- Co-Au-Zn compound CoAu3Zn4 [P4/mmm]: DFT (r2SCAN) Co-site μ_spin magnitude (incl. SOC) 1.59 μ_B
- cesium lead plutonium bromide (Cs4Pb3PuBr12) [C2/m]: r2SCAN+U Pu 6d PDOS per atom integrated over occupied states 1.1, Pu 6d-band center vs. E_F (occupied states) -5.23 eV, Pu 5f PDOS per atom integrated over occupied states 6.0, Pu 5f-band center vs. E_F (occupied states) -0.53 eV, Br 4p PDOS per atom integrated over occupied states 5.5, Br 4p-band center vs. E_F (occupied states) -4.80 eV
- magnesium palladium silicide (Mg3Pd7Si4) [C2/m]: DFT (r2SCAN) reflectivity at 450 nm 51 %, reflectivity at 550 nm 58 %, reflectivity at 633 nm 60 %, reflectivity at 650 nm 61 %
- strontium tin fluoride (SrSnF4) [P4/nmm]: r2SCAN+rVV10 pressure derivative of the band gap -179 meV/GPa, calculated ∂E_g/∂(ln V) 6.00 eV, calculated volume deformation potential of the minimum direct band gap 2.28 eV, bulk modulus B 33.6 GPa